Computed values

Calculations on cubic WMn₂Ga intermetallic (Fm3̄m) with r2SCAN meta-GGA yield an a of 6.097 Å, a crystal density of 10.65 g/cm3 and an average nearest-neighbor distance of 2.640 Å.
Calculations on CdP2 (Pna21) with HSE06 hybrid DFT yield a computed VBM–CBM gap of 2.10 eV. Experimentally, CdP2 (phase not stated) has a band gap of 1.93 eV (approximate).
Calculations on tetragonal HgMgGe₂As₄ (I4̄) (+2.4% axial strain in the [001] direction) with r2SCAN meta-GGA (remark: without LO-TO splitting) yield a top zone-centre optical mode of 294 cm⁻¹.
Calculations on tetragonal silver lanthanum molybdate (I4̄) (biaxially strained by +1.5% in the (001) plane) with r2SCAN meta-GGA yield a strain energy of 2.614 meV per atom and an average in-plane stress (tensile positive) of 1.946 GPa.